We ran transition-state theory on rev-vdW-DF2//r2SCAN+rVV10 on the reaction HfCl4 → HfCl3* + Cl* at a full inhibitor layer of 2,2,6,6-tetramethyl-3,5-heptanedione (enol) (bound by Hthd → C11H19O2* + ½ H2; 1.3 per nm²), less one molecule per cell, on bare W(110) surface (1.48 nm² supercell, gas pressure 10 Pa) (remark: not checked against measurements; with estimated vibrations) and found that its activation energy for reaction out of the adsorbed state from the Arrhenius equation at 250 °C is 0.28 eV, its log10 of the rate constant from the adsorbed state in s⁻¹ at 250 °C is 10.4, its base-10 logarithm of the reverse rate coefficient in s⁻¹ at 250 °C is 11.5 and its log10(forward TOF / s⁻¹) at 250 °C, without the back reaction is 4.1. When the reaction O-H* + Hf(NMe2)4 → O-Hf(NMe2)3* + HNMe2 (Hf(NMe2)4 = tetrakis(dimethylamido)hafnium) at a full inhibitor layer of butylamine (bound by BuNH2 + OH* → C4H10N* + H2O; 4.2 per nm²), less one molecule per cell, on amorphous HfO2 with 6.7×10¹⁴ OH/cm² (1.19 nm² supercell, gas pressure 10 Pa) is calculated with transition-state theory on r2SCAN+rVV10 (remark: not checked against measurements; from a constrained structure, not a true saddle; one patch of a glass that a learned potential made; the top may be a constrained point on the way into the layer; with estimated vibrations), the activation energy for reaction out of the adsorbed state from the Arrhenius equation at 250 °C is 0.60 eV, the log10 of the frequency factor for reaction of the adsorbed molecule in s⁻¹ at 250 °C is 7.5, the log10 of the rate constant from the adsorbed state in s⁻¹ at 250 °C is 1.7 and the log10 of the reactive uptake coefficient at 250 °C is -9.9. We ran transition-state theory on optB88-vdW//r2SCAN+rVV10 on the reaction O-H* + MoOF4 → O-MoOF3* + HF on beta-Si3N4 (0001) with 6.0 OH and 6.0 NH groups per nm² (1.50 nm² supercell, gas pressure 10 Pa) (remark: r2SCAN+rVV10 missed its lab check on sticking probabilities; from a constrained structure, not a true saddle; includes a surface proton's move; the slab has a lower form; with estimated vibrations) and found that its activation energy for reaction out of the adsorbed state from the Arrhenius equation at 250 °C is 1.14 eV and its log10 of the rate constant from the adsorbed state in s⁻¹ at 250 °C is 2.2. When the reaction [C5HF6O2]* + HfCl4 → Cl* + [C5HF6O2]HfCl3* at a full inhibitor layer of hexafluoroacetylacetone (enol) (bound by Hhfac → C5HO2F6* + ½ H2; 2.7 per nm²) on bare Cu(111) surface (1.48 nm² supercell, gas pressure 10 Pa) is calculated with transition-state theory on r2SCAN+rVV10 (remark: not checked against measurements; a higher saddle may lie on the way; from a constrained structure, not a true saddle; the top may be a constrained point on the way into the layer; with estimated vibrations), the activation energy for reaction out of the adsorbed state from the Arrhenius equation at 250 °C is 0.63 eV, the log10 of the frequency factor for reaction of the adsorbed molecule in s⁻¹ at 250 °C is 13.6, the log10 of the rate constant from the adsorbed state in s⁻¹ at 250 °C is 7.5 and the log10 of the reactive uptake coefficient at 250 °C is -5.7. We ran transition-state theory on optB88-vdW//r2SCAN+rVV10 on the reaction [C4H9O3P]H* + HfCl4 → [C4H9O3P]HfCl3* + HCl at a full inhibitor layer of butylphosphonic acid (bound by BuPO3H2 → PC4H10O3* + ½ H2; 5.6 per nm²), less one molecule per cell, on bare (100) face of TiN (1.78 nm² supercell, gas pressure 10 Pa) (remark: not checked against measurements; an unconfirmed saddle; with estimated vibrations) and found that its activation energy for reaction out of the adsorbed state from the Arrhenius equation at 250 °C is 1.74 eV, its log10 of the rate constant from the adsorbed state in s⁻¹ at 250 °C is -5.2, its base-10 logarithm of the reverse rate coefficient in s⁻¹ at 250 °C is 7.3 and its log10 of the reactive uptake coefficient at 250 °C is -16.8. When the reaction Mo(PhEt)2 → Mo(PhEt)* + PhEt (Mo(PhEt)2 = bis(ethylbenzene)molybdenum) on monoclinic ZrO2(-111), hydroxylated (4.5 bridging OH per nm²) (1.33 nm² supercell, gas pressure 10 Pa) is calculated with transition-state theory on optB88-vdW//r2SCAN+rVV10 (remark: r2SCAN+rVV10 missed its lab check on sticking probabilities; a higher saddle may lie on the way; a lower path may exist; an upper limit), the activation energy for reaction out of the adsorbed state from the Arrhenius equation at 250 °C is 1.65 eV, the log10 of the rate constant from the adsorbed state in s⁻¹ at 250 °C is -2.3 and the log10 of the reactive uptake coefficient at 250 °C is -9.8. When the reaction O-H* + Ru(tmm)(CO)3 → O-Ru(CO)3(tmm·H)* (Ru(tmm)(CO)3 = tricarbonyl(trimethylenemethane)ruthenium) at a full inhibitor layer of (3-aminopropyl)triethoxysilane (bound by APTES + H* → SiC7H18NO2* + C2H6O; 1.4 per nm²), less one molecule per cell, on amorphous SiO2 with 4.1×10¹⁴ OH/cm² (1.45 nm² supercell, gas pressure 10 Pa) is calculated with transition-state theory on HSE06-D3(BJ)//r2SCAN+rVV10 (remark: not checked against measurements; from a constrained structure, not a true saddle; one patch of a glass that a learned potential made; the slab has a lower form; with estimated vibrations), the activation energy for reaction out of the adsorbed state from the Arrhenius equation at 250 °C is 1.50 eV, the log10 of the rate constant from the adsorbed state in s⁻¹ at 250 °C is -2.5, the base-10 logarithm of the reverse rate coefficient in s⁻¹ at 250 °C is -0.7 and the log10(forward TOF / s⁻¹) at 250 °C, without the back reaction is -8.5. When the reaction O-H* + MoO2Br2 → O-MoO2Br* + HBr at a full inhibitor layer of acetic acid (bound by AcOH + OH* → C2H3O2* + H2O; 5.4 per nm²) on amorphous Al2O3 with 7.2×10¹⁴ OH/cm² (1.11 nm² supercell, gas pressure 10 Pa) is calculated with transition-state theory on rev-vdW-DF2//r2SCAN+rVV10 (remark: not checked against measurements; one patch of a glass that a learned potential made; the reference layer relaxed to a lower form; the slab has a lower form; with estimated vibrations), the activation energy for reaction out of the adsorbed state from the Arrhenius equation at 400 °C is 1.79 eV, the log10 of the rate constant from the adsorbed state in s⁻¹ at 400 °C is -0.2 and the log10 of the reactive uptake coefficient at 400 °C is -12.5. When the reaction Ru(EtCp)2 → C14H17Ru* + H* (by C-H scission; Ru(EtCp)2 = bis(ethylcyclopentadienyl)ruthenium) at a full inhibitor layer of butanoic acid (bound by nPrCOOH → C4H7O2* + ½ H2; 6.3 per nm²) on bare Ru(0001) surface (1.57 nm² supercell, gas pressure 10 Pa) is calculated with transition-state theory on optB88-vdW//r2SCAN+rVV10 (remark: not checked against measurements; a structure isn't fully relaxed; from a constrained structure, not a true saddle; the inhibitors move aside, over an unknown barrier; with estimated vibrations), the activation energy for reaction out of the adsorbed state from the Arrhenius equation at 250 °C is 4.29 eV, the log10 of the rate constant from the adsorbed state in s⁻¹ at 250 °C is -28.5 and the log10 of the reactive uptake coefficient at 250 °C is -40.7. When the reaction [C2H5O]* + MoO2Cl2 → Cl* + [C2H5O]MoO2Cl at a full inhibitor layer of ethanol (bound by EtOH → C2H5O* + H*; 5.1 per nm²) on bare C54-TiSi2(001) (1.57 nm² cell, gas at 10 Pa) is calculated with transition-state theory on r2SCAN+rVV10 (remark: not checked against measurements; from a constrained structure, not a true saddle; the slab has a lower form; the top may be a constrained point on the way into the layer; with estimated vibrations), the activation energy for reaction out of the adsorbed state from the Arrhenius equation at 400 °C is 0.27 eV, the log10 of the frequency factor for reaction of the adsorbed molecule in s⁻¹ at 400 °C is 11.8, the log10 of the rate constant from the adsorbed state in s⁻¹ at 400 °C is 9.7 and the log10 of the reactive uptake coefficient at 400 °C is -3.6. When the reaction O-H* + Hf(NMe2)4 → O-Hf(NMe2)3* + HNMe2 (Hf(NMe2)4 = tetrakis(dimethylamido)hafnium) at a full inhibitor layer of butanethiol (bound by BuSH + OH* → C4H9S* + H2O; 5.7 per nm²), less one molecule per cell, on wz-CoO(0001) with 5.7 bridging OH nm⁻², as a model of the native oxide on cobalt (1.40 nm² supercell, gas pressure 10 Pa) is calculated with transition-state theory on rev-vdW-DF2//r2SCAN+rVV10 (remark: not checked against measurements; from a constrained structure, not a true saddle; this method nearly closes the oxide's gap; with estimated vibrations), the activation energy for reaction out of the adsorbed state from the Arrhenius equation at 250 °C is 3.82 eV, the log10 of the rate constant from the adsorbed state in s⁻¹ at 250 °C is -26.9 and the log10 of the reactive uptake coefficient at 250 °C is -42.6. When the reaction SiH2Cl2 → SiH2Cl* + Cl* on buckled-dimer p(2×2) phase of the clean (100) face of germanium (1.28 nm² supercell, gas pressure 10 Pa) is calculated with transition-state theory on HSE06-D3(BJ)//r2SCAN+rVV10 (remark: r2SCAN+rVV10 missed its lab check on sticking probabilities; a lower path may exist), the activation energy for reaction out of the adsorbed state from the Arrhenius equation at 250 °C is 0.31 eV, the log10 of the rate constant from the adsorbed state in s⁻¹ at 250 °C is 8.9, the base-10 logarithm of the reverse rate coefficient in s⁻¹ at 250 °C is 0.4 and the log10(forward TOF / s⁻¹) at 250 °C, without the back reaction is 2.7.